Calculated properties

RuRh3Al4 in P4/mmm, #123 was studied in HISS, where its volume equals 13 Å³/atom.